First-principles data

Task: estimate the LDA result for L12 Pd3Sn (-3% biaxial (001) strain at constant perpendicular cell length).
Answer: ΔE vs. the undeformed cell 40.75 meV/atom and average in-plane stress (σ_xx + σ_yy)/2 (tensile > 0) -15.43 GPa

Task: estimate the MACE-MPA-0 (machine-learned potential) result for BaZn2Bi2 (I4/mmm) (+0.5% uniaxial strain along [110]).
Answer: ΔE vs. the undeformed cell 0.042 meV/atom and uniaxial stress (tension positive) 0.092 GPa

Task: estimate the MACE-MPA-0 (machine-learned potential) result for cubic Sc3AlO (Pm-3m, No. 221) (under biaxial strain of -3% in the (111) plane).
Answer: ΔE vs. the undeformed cell 21.64 meV/atom and average in-plane stress (σ_xx + σ_yy)/2 (tensile > 0) -7.125 GPa

Task: estimate the MACE-MPA-0 (machine-learned potential) result for fluorite CaF2 (under biaxial strain of +3% in the (110) plane).
Answer: ΔE vs. the undeformed cell 8.738 meV/atom and average in-plane stress (σ_xx + σ_yy)/2 (tensile > 0) 3.221 GPa

Q: What does PET-OMat-S (machine-learned potential) give for Te2SeSO8 (Cm) (+1% uniaxial strain along [010])?
A: The ΔE vs. the undeformed cell is 0.970 meV/atom and the uniaxial stress (tension positive) is 1.916 GPa.

Task: estimate the BEEF-vdW result for rhombohedral Li6UO6 (R-3m, No. 166) (uniaxial strain ∥ [1-100]: +1%).
Answer: ΔE vs. the undeformed cell 0.449 meV/atom and uniaxial stress (tension positive) 1.005 GPa

Task: estimate the PBEsol result for rhombohedral ZnSnCl6 (R-3, No. 148) (+3% biaxial (0001) strain at constant perpendicular cell length).
Answer: ΔE vs. the undeformed cell 5.359 meV/atom and average in-plane stress (σ_xx + σ_yy)/2 (tensile > 0) 1.349 GPa

Q: What does PET-OMat-S (machine-learned potential) give for HfZr4N5 (I4/mmm) (+0.75% biaxial strain in the (110) plane)?
A: The ΔE vs. the undeformed cell is 2.283 meV/atom and the average in-plane stress (σ_xx + σ_yy)/2 (tensile > 0) is 3.927 GPa.